- TaWTe in P4/nmm: optB86b-vdW energy of formation 0.0 eV/atom
- NiGeSe in P21/c, No. 14: r²SCAN+rVV10 energy of formation -0.3 eV/atom
- Li2NiC in P6/mmm: r²SCAN+rVV10 energy of formation 0.2 eV/atom
- NaSrBiI2 in P4/nmm: r²SCAN+rVV10 energy of formation -1.3 eV/atom